With rev-vdW-DF2, we obtain for W(C5H4ᵗBu)2H2 in the solid state (P-1 molecular solid, 2 f.u. in each primitive cell, hypothetical packing borrowed from the analogous molybdenum compound) (remark: this method missed its lab check on differences between like compounds) a change in zero-point energy on sublimation of -3.6 kJ/mol.

Calculations on solid C4H14B2Cl6N2Si2 (SMILES C[Si](C)(Cl)[NH+]1[B-](Cl)(Cl)[NH+]([Si](C)(C)Cl)[B-]1(Cl)Cl) (molecular crystal, orthorhombic, Pbca, Z = 4) with rev-vdW-DF2 (remark: this method missed its lab check on differences between like compounds) yield a change in zero-point energy on sublimation of -1.6 kJ/mol.

Calculations on the sublimation 1/2 Ti2(iPr-amd)2Cl6(s) → TiC8Cl3H17N2(g) (molecular crystal, space group P21/c, Z = 2 in the primitive cell) with rev-vdW-DF2 (remark: this method missed its lab check on differences between like compounds) yield a change in zero-point energy on sublimation of -3.2 kJ/mol.